Compound; Space group; System; Method; Result
SnHg2SiP4; I-4, tetragonal; -; r2SCAN meta-GGA; formation energy -0.06 eV per atom
K2ZnGeS4; C2/c; (10-1) surface; r2SCAN meta-GGA; surface energy 0.13 J/m²